Calculated properties

DFT-r2SCAN run on tetragonal Sc6RuRh (space group I4/mmm) finished: cell volume per atom = 20.9 Å³ per atom
DFT-r2SCAN run on Ti2Ni3Si4 (space group Cmce) finished: cell volume per atom = 12.4 Å³ per atom
DFT-r2SCAN run on orthorhombic LaY2PdPt2Sn3 (space group Amm2) finished: cell volume per atom = 22.5 Å³ per atom
DFT-r2SCAN run on orthorhombic dibarium silicide (space group Pnma) finished: cell volume per atom = 38.6 Å³ per atom
r2SCAN+rVV10 run on trigonal Cs3SrGe2Cl9 (space group P-3m1) finished: cell volume per atom = 31.0 Å³ per atom
DFT-r2SCAN run on Li3Pm2YS6 (space group C2/m) finished: cell volume per atom = 21.4 Å³ per atom
DFT-r2SCAN run on SrRh2Zn2 (space group I4/mmm) finished: cell volume per atom = 18.9 Å³ per atom
DFT-r2SCAN run on tetragonal Ce4ThN5H4 (space group I-4) finished: cell volume per atom = 14.6 Å³ per atom
DFT-r2SCAN run on tetragonal Nb5GaGe2 (space group I4/mcm) finished: cell volume per atom = 16.9 Å³ per atom
DFT-r2SCAN run on orthorhombic SrMg2Cu (space group Cmcm) finished: cell volume per atom = 25.2 Å³ per atom
r2SCAN+rVV10 run on rhombohedral Pb2InUS6 (space group R3) finished: cell volume per atom = 25.4 Å³ per atom
r2SCAN+rVV10 run on orthorhombic CaLa4Bi5 (space group Immm) finished: cell volume per atom = 36.0 Å³ per atom
r2SCAN+rVV10 run on monoclinic Cs2AgU2S6 (space group C2/m) finished: cell volume per atom = 30.4 Å³ per atom
DFT-r2SCAN run on tetragonal La2Pd4GaGe3 (space group P-4m2) finished: cell volume per atom = 19.4 Å³ per atom
DFT-r2SCAN run on Mg2PdZn3 (space group R-3m) finished: cell volume per atom = 15.9 Å³ per atom
DFT-r2SCAN run on orthorhombic Bi2CuAlS5 (space group Cmc2_1) finished: cell volume per atom = 22.1 Å³ per atom
DFT-r2SCAN run on cubic Ta2MnFe (space group Fm-3m) finished: cell volume per atom = 14.2 Å³ per atom
DFT-r2SCAN run on hexagonal Zr6MnIn2 (space group P-62m) finished: cell volume per atom = 22.1 Å³ per atom
r2SCAN+rVV10 run on ZrBr2Cl2 (space group P2/c) finished: cell volume per atom = 29.8 Å³ per atom
DFT-r2SCAN run on orthorhombic Ti6RhZn5 (space group Immm) finished: cell volume per atom = 15.2 Å³ per atom
DFT-r2SCAN run on tetragonal V4Cr5 (space group I4/mmm) finished: cell volume per atom = 12.7 Å³ per atom
DFT-r2SCAN run on tetragonal Ca4MgIn5 (space group P4/mmm) finished: cell volume per atom = 27.1 Å³ per atom
DFT-r2SCAN run on tetragonal Ti4AgAu (space group P4/mmm) finished: cell volume per atom = 17.0 Å³ per atom
r2SCAN+rVV10 run on Tl3Cu2Br2Cl5 (space group I4/mmm) finished: cell volume per atom = 24.7 Å³ per atom